1. a-SiO₂ (4.1 OH/nm²), etch step (*O)3Si(OH) + H2O(g) → (*O)2Si(OH)2 + *OH (H2O breaking the Si-O back bond, with a neighbouring group of the surface as the proton's relay), Si site with initial Si-O bond lengths of 1.59, 1.62, 1.64 and 1.65 Å, cleavage of the 1.65 Å bond, 1.45 nm² surface cell: rev-vdW-DF2//r2SCAN+rVV10 (remark: not checked against measurements; one patch of a glass that a learned potential made; one site of one small amorphous model; the surface is metastable, as it has a lower form) energy change on adsorption of the intact reactant (negative if bound) -0.66 eV, energy change on forming the product from the separated reactants -0.75 eV, E(product) − E(separated reactants) at the best site found -1.23 eV
2. gas-phase reaction Te(NMe2)2 + H2O → Te(NMe2)(OH) + HNMe2: transition-state theory on PBE0-D3(BJ) (remark: not checked against measurements; the barrier from the reactants' complex may be much higher) log10 k_eff (s⁻¹) per molecule at 100 Pa co-reactant pressure and 200 °C -0.7, log10 k_eff (s⁻¹) per molecule at 100 Pa co-reactant pressure and 300 °C -0.1, log10 k_eff (s⁻¹) per molecule at 100 Pa co-reactant pressure and 400 °C 0.3
3. CuAu-ordered GaAlAs2 (P-4m2), B on As's site, an ordered alloy, with the pure elements as reservoirs: r2SCAN with HSE06 band edges (remark: not checked against measurements) formation energy with the Fermi level at midgap 2.73 eV, most stable charge state with the Fermi level at midgap -2 e
4. isolated neutral Te–Cs atom pair, lowest state found, impact parameter b = 0, vs. Ecm: scalar-relativistic CCSD(T) (remark: not checked against measurements) minimum approach distance at an energy of 1 eV 2.399 angstrom, minimum approach distance at an energy of 3 eV 2.255 angstrom, minimum approach distance at an energy of 10 eV 1.992 angstrom, minimum approach distance at an energy of 30 eV 1.682 angstrom, minimum approach distance at an energy of 100 eV 1.333 angstrom, minimum approach distance at an energy of 300 eV 1.032 angstrom
5. gas-phase dissociation Et2O → CH3CH2OCH2 + CH3, parent molecule: diethyl ether: r2SCAN-D4//ωB97X-D3(BJ) (remark: not checked against measurements) bond dissociation energy at 0 K 3.33 eV
6. non-crystalline In-Ga oxide of metal composition In:Ga = 1:2, O atom (bonded to 1 In and 2 Ga; 3.90 Å from the defect) at an O vacancy (charge +2; the missing O was bonded to 1 In and 2 Ga; nearest metals In at 1.9 Å, Ga at 2.0 Å, Ga at 2.1 Å, In at 3.3 Å and In at 3.4 Å): r2SCAN meta-GGA (remark: such values missed their lab check; a learned potential made the glass; includes a lasting rearrangement of the glass) C_Q (e²qQ/h) of ¹⁷O 5.78 MHz, asymmetry ηQ of the quadrupole coupling tensor 0.36
7. amorphous InGaZnO4 with 6.9 OH per nm², reaction O-Mg(C5H5)* + H2O → O-Mg(OH)* + CpH (co-reactant's ligand exchange; following O-H* + MgCp2 → O-Mg(C5H5)* + CpH; the grafted Mg is bonded to one O and one OH of the surface), 1.16 nm² cell: rev-vdW-DF2//r2SCAN+rVV10 (remark: r2SCAN+rVV10 missed its lab check on barriers; one patch of a glass that a learned potential made) activation energy from the adsorbed state 0.55 eV, apparent activation energy (TS relative to the separated reactants) -0.32 eV, activation energy of the reverse reaction starting from the adsorbed products 0.23 eV, ΔE‡_overall, largest rise from any state to a subsequent one, desorption step included 1.03 eV
8. Si(100)-(2×1):F with F–Si–Si–F dimers, N atom (bonded to 2 C, and to Si of the surface) of intact adsorbed pyridine, coverage 0.85 × 10¹⁴ cm⁻²: PBEsol ΔSCF on r2SCAN+rVV10 geometries (remark: not checked against measurements; at best metastable, as a reacted form is lower; less sure, as electrons probably drifted into a level that the hole pulls down) core-level N 1s binding-energy shift (relative to N bonded to 2 C in gaseous pyridine) 2.02 eV
9. isolated neutral Co–In atom pair, lowest state found, impact parameter b = 0, vs. Ecm: scalar-relativistic PBE0 (remark: not checked against measurements) minimum approach distance at an energy of 1 eV 1.958 angstrom, minimum approach distance at an energy of 3 eV 1.832 angstrom, minimum approach distance at an energy of 10 eV 1.610 angstrom, minimum approach distance at an energy of 30 eV 1.369 angstrom, minimum approach distance at an energy of 100 eV 1.095 angstrom, minimum approach distance at an energy of 300 eV 0.846 angstrom
10. amorphous HfO2 with 6.7 OH per nm², reaction MoCl5 → MoCl4* + Cl*, 1.19 nm² cell: rev-vdW-DF2//r2SCAN+rVV10 (remark: not checked against measurements; one patch of a glass that a learned potential made; other bonds change too) reaction energy from the separated reactants to the adsorbed products -3.09 eV
11. tetragonal O₃PbTi, nitrogen on the oxygen site (N_O), 2c site, 2-fold coordinated by titanium, average site–Ti distance 1.97 Å: r2SCAN with HSE06 band edges (remark: a further charge may be stable; this method missed its lab check) most positive thermodynamically stable charge state 3 e, lowest stable charge state q -1 e
12. an extra Zn atom in amorphous SiO2 with one OH group to six Si, charge 0, mean over cells: PBEsol on r2SCAN geometries (remark: not checked against measurements; the glass is a bond-switching model; a lower path may be missing) migration barrier over 10 Å from the lowest-energy site 1.95 eV
13. wurtzite AlN with 16.7% Ca and 16.7% Hf on the cation sublattice, (0001) thin film under 0% biaxial strain, one quasirandom Al₃₂Ca₈Hf₈N₄₈ supercell: r2SCAN+rVV10 (remark: not checked against measurements) κ⊥ (static, perpendicular to c, fixed strain) 9.66, static dielectric constant parallel to c at constant strain, ε∥^S 12.53
14. amorphous InGaZnO_x (In/Ga/Zn molar ratio 1/4/1), O atom (bonded to 1 In, 1 Ga and 1 Zn at 1.84 to 2.07 Å) (the higher in coupling of 2 such), pristine, quenched model 1: HSE06 on r2SCAN geometries (remark: such values missed their lab check; a learned potential made the glass; the sign means little, as η is near 1) C_Q (e²qQ/h) of ¹⁷O 4.97 MHz
15. gaseous Mo(OSi(CH3)(OSiH3)2)(OH)Cl4: ωB97X-D3(BJ) μ 3.84 D
16. a 6-layer stack of BN in Ab Bc Ca Ab Bc Ca stacking, sites lettered from the bottom, anions in capitals: DFT-LDA (remark: not checked against measurements) vdW gap d_vdW between layers 1 and 2 from the bottom (atomic plane to atomic plane) 3.228 angstrom, vdW gap d_vdW between layers 2 and 3 from the bottom (atomic plane to atomic plane) 3.233 angstrom, vdW gap d_vdW between layers 3 and 4 from the bottom (atomic plane to atomic plane) 3.233 angstrom, vdW gap d_vdW between layers 4 and 5 from the bottom (atomic plane to atomic plane) 3.233 angstrom, vdW gap d_vdW between layers 5 and 6 from the bottom (atomic plane to atomic plane) 3.228 angstrom
17. fourth transition state in the aqueous cleavage of the Mo-O bond of MoO2(OH)-OMoO2OH (a cluster model of MoO3) by acetic acid, 3 further explicit waters, etchant at 1 mol/L, a path on which the metal first binds the new group; at this point: Mo-O breaks: ωB97M-V/SMD//B3LYP-D4 intrinsic atomic orbital partial charge on the central molybdenum atom 1.90 e, IAO charge on the leaving O -0.78 e
18. the reaction CH3NHC* → CH3NC* + H* on Co(0001): optB88-vdW//rev-vdW-DF2 (remark: not checked against measurements) reaction energy with each species adsorbed separately 0.11 eV
19. an In vacancy with added 2 H near the interface of amorphous HfO2 on amorphous In3GaZn2O8, 3.2 Å into the amorphous In3GaZn2O8 from interface 1: TASK (remark: one site in one model; one charge is only metastable; the glass itself may hold the carrier; the passivant doesn't stay bonded at the defect; includes a wider rearrangement of the stack; the same calculation in HSE06 missed its lab check) trap energy ET − EV for the +2/+1 transition, with respect to the a-In₃GaZn₂O₈ valence band -0.07 eV
20. gas-phase dissociative electron attachment e⁻ + Pt(MeCp)Me2 → PtMe2 + MeCp⁻: B2GP-PLYP-D3(BJ)//ωB97X-D3(BJ) (remark: not checked against measurements) Eth (thermochemical, 0 K) 0.75 eV
21. Ti-O bond breaking by HF(aq) in TiO₂ modeled as a TiF₃-OTi(OH)₃ cluster, microsolvated by 3 additional H2O, etchant at 1 M, associative route (new group binds the metal first), not the lowest identified: ωB97M-V/SMD//B3LYP-D4 (remark: this method missed its lab check; the metal has fewer neighbors than in many solids, so may react far more easily than its film; the metal may hold too few waters; ωB97M-V's barriers on metals are below measured ones; forms with a further bridge, which can be much lower, were left out) Gibbs free energy barrier at 25 °C (largest rise from the reactants or any preceding minimum) 48.9 kJ/mol
22. *SiH₂Cl₂ → *SiH₂Cl + *Cl on the Co/Si-terminated CoSi(100) facet: rev-vdW-DF2 (remark: not checked against measurements) reaction energy with each species adsorbed separately -0.20 eV
23. isolated neutral Be–S atom pair, lowest electronic state found, relative to the separated-atom limit: scalar-relativistic LDA (remark: not checked against measurements) interatomic potential energy U(r) at r = 0.07 Å 8347.2 eV, interatomic potential energy U(r) at r = 0.1 Å 4967.6 eV, interatomic potential energy U(r) at r = 0.125 Å 3497.1 eV, interatomic potential energy U(r) at r = 0.15 Å 2590.2 eV, interatomic potential energy U(r) at r = 0.2 Å 1580.3 eV, interatomic potential energy U(r) at r = 0.25 Å 1051.0 eV
24. pristine W(110), Mo atom (in Cl2MoO; bonded to O and 2 Cl, and to 2 W of the surface) of the adsorbed product of the step MoO2Cl2 → MoOCl2* + O*, coverage 0.88 × 10¹⁴ cm⁻²: r2SCAN on r2SCAN+rVV10 geometries (remark: the product may have lower forms) net Bader charge of the molybdenum atom in the ground state 0.89 e, atoms-in-molecules (AIM) charge on Mo with the core vacancy present and its charge counted 0.52 e, ΔN_Bader of the adsorbate (core-hole state minus ground state, overestimates charge transfer) 1.25
25. HfZrO4 (Pc), N on O's site next to a vacancy of O, polar orthorhombic phase, Hf and Zr in alternate (001) planes, charge 0, spin 1/2, on the O site with 1 Hf and 2 Zr at a mean 2.11 Å and the O site with 2 Hf and 2 Zr at a mean 2.19 Å, about C1 symmetry, nucleus: Zr with 6 O at 2.10 to 2.22 Å, with the most spin: DD-PBE0 on HSE06 geometries (remark: the isotropic part is numerically unsure by about 3 MHz; the isotropic part lacks core polarization) isotropic component of the ⁹¹Zr hyperfine tensor -139 MHz
26. amorphous InGaZnO_x (In/Ga/Zn molar ratio 5/1/6), Zn atom (bonded to 4 O; 3.67 Å from the defect) at interstitial H (charge -1; as H on metal; nearest metals In at 1.9 Å, In at 2.0 Å, In at 2.2 Å, Zn at 2.9 Å and In at 3.5 Å): HSE06 on r2SCAN geometries (remark: such values missed their lab check; a learned potential made the glass; usually not the lowest form at this charge; includes a lasting rearrangement of the glass) ⁶⁷Zn quadrupolar coupling constant C_Q 15.3 MHz
27. AlTi (P4/mmm), N bound to the Al vacancy, N coordinated by 1 Al and 4 Ti: PBEsol on rescaled r2SCAN geometries (remark: not checked against measurements; run without spin, though r2SCAN would give the crystal moments) Eb of interstitial N to the vacancy (no ZPE, Eb > 0 for attraction) 0.65 eV, Eb(N–vacancy) for interstitial N (positive = bound, incl. r²SCAN ZPE) 0.64 eV
28. intermediate in the aqueous cleavage of the B-O bond of [B(OH)2F-OSiH3]⁻ (a cluster model of borosilicate glass) by OH⁻, 3 further explicit waters, etchant at 1 mol/L, dissociative path; at this point: with the bond broken and nothing in its place: B3LYP-D4/C-PCM (remark: continuum solvation is poor at so high a charge) boron–oxygen separation along the bond to the leaving group 3.502 angstrom
29. ion-pair production in the gas phase (e + TaCl₄(OSiH₃) → TaCl₃(OSiH₃)⁺ + Cl⁻ + e): r2SCAN-D4//ωB97X-D3(BJ) (remark: not checked against measurements) Eth (thermochemical, 0 K) 6.82 eV
30. Zr5CSb3 (P63/mcm), r2SCAN structure: HSE06 + Boltzmann transport with a constant mean free path (remark: not checked against measurements) transverse orbital magnetoresistance ratio averaged over three axes for field times mean free path of 100 T nm 4.6 %, transverse orbital magnetoresistance ratio averaged over three axes for field times mean free path of 1000 T nm 100 %, orbital magnetoresistance with field parallel to current (average of three axes, B times mean free path = 100 T nm) 2.7 %, orbital magnetoresistance with field parallel to current (average of three axes, B times mean free path = 1000 T nm) 42 %
31. reaction Ir(acac)3(g) + 9/2 Al(CH3)2Cl(g) → IrAl3(s) + 3/2 AlCl3(g) + 3 CH2CCHCCH(g) + 6 CO(g) + 27/2 H2(g) + 3 CH3(g), acac: acetylacetonate: ωB97M-V with measured sublimation enthalpies and rev-vdW-DF2's formation energy of the solid (remark: this method missed its lab check) ΔrH(298 K) 23.58 eV
32. CH₃Cl* → CH₃* + Cl* on Ru/Si-terminated RuSi(110) with the CsCl structure: rev-vdW-DF2 C-Cl separation at the saddle point for the dissociating bond 2.61 angstrom, TS imaginary mode frequency with a frozen slab (absolute value) 357 cm⁻¹, net Bader charge of the adsorbate at the transition state -0.33 e, ZPE difference between transition state and initial state -0.12 eV